{"compound": "Ti(C2H4)Br3* → TiBr3* + C2H4* on Al-terminated Al3Ti(110)", "method": "harmonic transition-state theory on r2SCAN+rVV10//rev-vdW-DF2", "remark": "the same calculation in rev-vdW-DF2 missed its lab check on barriers; may include the slab's own magnetism; the program warned about an electronic state", "log10 of the backward rate constant in s⁻¹ (300 °C, per site at unit coverages)": 11.2}
{"compound": "fluorinated wurtzite ZnO(10-10), with 11.9 F per nm²", "system": "O atom (in CHO2; bonded to C, and to 2 Zn of the surface) of reacted HCOOH (split into CHO2 (on Zn) and H (on O)), coverage 0.75 per nm²", "method": "r2SCAN ΔSCF on r2SCAN+rVV10 geometries", "remark": "its lab check passed, but had no case like this; the surface is metastable, as it has a lower form; other products may be lower", "core-level O 1s binding energy (from the vacuum level of the adsorbate-free surface, calibrated to one measured line) [eV]": 538.85, "core-level O 1s binding-energy shift (relative to the substrate's own line) [eV]": 1.67, "initial-state part of the O 1s shift (relative to the substrate's own line) [eV]": 0.42, "final-state (screening) part of the O 1s shift (relative to the substrate's own line) [eV]": 1.25}
{"compound": "α-cristobalite SiO2 (101) with silanol number αOH = 4.9 nm⁻² (single silanols)", "system": "Zr atom (in C4H14N3Zr; bonded to 3 N, and to 2 O of the surface) of the adsorbed product of the step O-Zr(NMe2)3* + NH3 → O-Zr(NH2)(NMe2)2* + HNMe2 (earlier: Zr(NMe2)4 binds at O-H and loses NMe2 as HNMe2), coverage 0.61 per nm²", "method": "r2SCAN ΔSCF on r2SCAN+rVV10 geometries", "remark": "not checked against measurements; the product may have lower forms; less sure for a transition metal in a compound", "core-level Zr 3d5/2 binding-energy shift (relative to Zr bonded to 4 N in gaseous Zr(NMe2)4) [eV]": 1.03, "initial-state part of the Zr 3d5/2 shift (relative to Zr bonded to 4 N in gaseous Zr(NMe2)4) [eV]": 1.30, "final-state (screening) part of the Zr 3d5/2 shift (relative to Zr bonded to 4 N in gaseous Zr(NMe2)4) [eV]": -0.27}
{"compound": "Ni(CH2CHCH2)(CH2CHCH)/δ-Ni2Si(100) (Ni-terminated, axes b < a < c)", "method": "rev-vdW-DF2", "remark": "this method missed its lab check", "formation energy (against Ni(s), CH4(g) and H2(g)) [eV]": 4.81}
{"compound": "individual Cl atom on the (110) surface of Ta", "method": "DFT (PBEsol)", "remark": "not checked against measurements", "adsorption energy from the free atom (negative if bound) [eV]": -5.056}
{"compound": "amorphous In2O3", "system": "O atom (bonded to 3 In; 3.28 Å from the defect) at interstitial H (charge -1; as a hydroxyl; nearest metals In at 2.5 Å, In at 2.5 Å, In at 2.6 Å, In at 2.8 Å and In at 2.8 Å)", "method": "HSE06 on r2SCAN geometries", "remark": "such values missed their lab check; a learned potential made the glass; it may ionize in a larger cell; metals trap two of the electrons, and in HSE06 such forms are almost never as stable as charge +1; includes a lasting rearrangement of the glass", "quadrupole coupling C_Q of ¹⁷O [MHz]": 4.08}
{"compound": "the aqueous cleavage of the Ge-Ge bond of GeH2(GeH3)-GeH3 (a cluster model of germanium) by OH⁻", "system": "3 further explicit waters, etchant at 1 mol/L, direct path with no adduct", "method": "ωB97M-V/SMD//B3LYP-D4", "remark": "this method missed its lab check", "Gibbs energy of the reactant complex relative to the separated reactants (25 °C) [kJ/mol]": 33.0, "Gibbs energy of the intermediate relative to the separated reactants (with the bond broken and a new group on the center, 25 °C) [kJ/mol]": 82.0, "Gibbs energy of the second transition state relative to the separated reactants (H transfer, 25 °C) [kJ/mol]": 110.6, "Gibbs energy of the product complex relative to the separated reactants (25 °C) [kJ/mol]": 36.5}
{"compound": "gas-phase dissociative ionization e⁻ + GaCl2(NMe2) → GaCl2⁺ + NMe2 + 2 e⁻", "method": "PBE0-D3(BJ)//ωB97X-D3(BJ)", "remark": "not checked against measurements", "thermochemical threshold energy at 0 K [eV]": 11.18}
{"compound": "clean NiAl(110) slab", "system": "O atom (bonded to H and C) of intact adsorbed acetic acid, coverage 1.08 per nm²", "method": "RPBE ΔSCF on r2SCAN+rVV10 geometries", "remark": "its lab check passed, but had no case like this; at best metastable, as a reacted form is lower", "core-level O 1s binding energy (from the Fermi level, calibrated to one measured line) [eV]": 533.55}
{"compound": "isolated neutral Se–Nb atom pair", "system": "lowest electronic state found, spin-unrestricted", "method": "scalar-relativistic r2SCAN", "expectation value of S² (0.3 Å apart)": 0.75, "expectation value of S² (0.35 Å apart)": 0.75, "expectation value of S² (0.4 Å apart)": 0.75, "expectation value of S² (0.45 Å apart)": 3.75, "expectation value of S² (0.5 Å apart)": 0.75, "expectation value of S² (0.6 Å apart)": 0.75}
{"compound": "N_O defect in a-In-Ga-O (In/Ga = 2/1)", "system": "at an O site originally bonded to Ga at 1.85 Å, Ga at 1.87 Å, In at 2.30 Å, Fermi level at the conduction band minimum, against ½N2 and ½O2", "method": "DD-PBE0", "remark": "a learned potential made the glass; not checked against measurements, and a related check on crystals missed; a single hole may be bound too weakly; one site in one model; may include the glass's own relaxation", "formation energy (charge 0) [eV]": 4.45}
{"compound": "bare Ru(0001)", "system": "reaction AlMe2(OiPr) → AlMe(OiPr)* + Me* (AlMe2(OiPr) = isopropoxodimethylaluminium) at a full inhibitor layer of acetic acid (bound by AcOH → C2H3O2* + ½ H2; 7.6 per nm²), less one molecule per cell,, 1.57 nm² cell", "method": "rev-vdW-DF2//r2SCAN+rVV10", "remark": "not checked against measurements", "reaction energy (from the separated reactants to the adsorbed products) [eV]": -1.46}
{"compound": "isolated neutral Ni–Pb atom pair", "system": "lowest electronic state found, spin-unrestricted", "method": "scalar-relativistic CCSD(T)", "remark": "unlike r2SCAN's", "net number of unpaired spins (1.5 Å apart)": 0.00}
{"compound": "SmScO3 in its perovskite form", "system": "stress-free, space group Pnma", "method": "DFT (PBEsol)", "remark": "not checked against measurements", "lowest zone-center optical phonon (20-atom cell, no LO-TO splitting) [cm-1]": 85, "highest zone-center optical phonon (20-atom cell, no LO-TO splitting) [cm-1]": 659}
{"compound": "LiNbO3 (lithium metaniobate)", "space_group": "R3c", "system": "LiNbO3-type structure, in biaxial tension in (10-10), equal strains in the plane, free along its normal", "method": "r2SCAN meta-GGA", "remark": "on a k-mesh that may miss the band edges", "calculated band gap (at 6.4% biaxial strain) [eV]": 3.85, "calculated band gap (at 6.9% biaxial strain) [eV]": 3.87, "calculated band gap (at 8% biaxial strain) [eV]": 3.92, "calculated band gap (at 10% biaxial strain) [eV]": 4.09}
{"compound": "the reaction MoCl5* + B* → MoCl4* + BCl* on Mo(110)", "method": "optB88-vdW//rev-vdW-DF2", "remark": "this method puts whole depositions too far uphill", "reaction energy (each species adsorbed separately) [eV]": -0.73}
{"compound": "Lu-doped wurtzite GaN with Lu on 16.7% of cation sites", "system": "(0001) film at -1% biaxial strain, one quasi-random Ga40Lu8N48 cell, uniform polarization reversal through the layered hexagonal structure", "method": "HSE06 on r2SCAN+rVV10 geometries", "remark": "not checked against measurements", "switching barrier [meV per formula unit]": 509.0}
{"compound": "CHCHCO on Ni(111)", "method": "rev-vdW-DF2", "net Bader charge on the adsorbate [e]": -0.81, "work function change on adsorption (one adsorbate per 0.85 nm²) [eV]": -0.29, "highest harmonic wavenumber of the adsorbate [cm-1]": 3009}
{"compound": "reaction Ni(CH2CHCH2)Cp(g) + 2 SiH3Cl(g) → NiSi(s) + 8/5 CpH(g) + SiCl2(g) + 16/5 H2(g)", "method": "ωB97M-V with measured sublimation enthalpies and rev-vdW-DF2's formation energy of the solid", "remark": "this method missed its lab check", "reaction enthalpy at 298 K [eV]": -0.69}
{"compound": "Al(111) bearing 3.6 terrace Br per nm²", "system": "etch step *AlBr + *Br → AlBr2(g) (the Al is an adatom, and takes Br from the terrace), 1.10 nm² cell", "method": "r2SCAN+rVV10", "remark": "the saddle may be that of another motion", "Al-Br distance at the transition state (a bond that the reaction forms) [Å]": 3.97, "Al-Br distance at the transition state (a bond that the reaction breaks) [Å]": 2.49, "lower bound on the transition state's imaginary frequency [cm-1]": 22}
{"compound": "Cu", "space_group": "Fm-3m", "system": "Mn migration by the vacancy mechanism, path: the lowest for long-range travel, on Cu's site, paired with a vacancy of Cu", "method": "r2SCAN meta-GGA", "remark": "a rival form or path lies close; the same calculation in PBEsol missed its lab check", "migration volume (positive if pressure raises the barrier) [Å³]": 1.7, "slope of the migration barrier with tensile biaxial strain in the (111) plane [meV/%]": -22, "slope of the migration barrier with tensile strain under uniaxial stress along [100] (minimum over orientations) [meV/%]": -62, "slope of the migration barrier with tensile strain under uniaxial stress along [100] (maximum over orientations) [meV/%]": 34}
{"compound": "otherwise H-covered Si0.75Ge0.25(001)-2×1, strained to the lattice of Si (−1.0%)", "system": "reaction Ge2H6(g) → GeH3* + GeH3* (dissociative adsorption) at the two atoms of one dimer (bare Ge and bare Ge), 2.36 nm² cell", "method": "transition-state theory on r2SCAN+rVV10", "remark": "this method missed its lab check on barriers; one random arrangement of the alloy", "log10 of the rate constant of crossing the barrier in s⁻¹ (from the adsorbed state, 800 °C)": 8.7, "log10 of the rate constant of crossing the barrier in s⁻¹ (from the adsorbed state, 1000 °C)": 9.3}
{"compound": "surface step SiH3OC(CH3)(CHC(CH3)(O))* → SiH2OC(CH3)(CHC(CH3)(O))* + H* on the Si-terminated CoSi2(111) surface", "method": "rev-vdW-DF2", "remark": "the saddle is mainly another motion than the bond's breaking", "Si-H distance in the transition state (breaking bond) [Å]": 1.53, "magnitude of the transition state's imaginary frequency (rigid slab) [cm-1]": 162, "net Bader charge on the adsorbate in the transition state [e]": -1.27, "zero-point correction to the forward barrier [eV]": -0.02}
{"compound": "gaseous PtH⁻", "system": "singlet, anion of: platinum monohydride", "method": "ωB97X-D3(BJ)", "zero-point energy [eV]": 0.145, "harmonic wavenumber [cm-1]": 2339}